DFT results

Task: estimate the r²SCAN result for potassium aurate (KAuO<sub>2</sub>) (space group Cmcm) (under biaxial strain of +1.5% in the (001) plane).
Answer: distance from O to its farthest first-shell neighbor 2.011 Å and relative change in the (001) interplanar spacing -0.388 %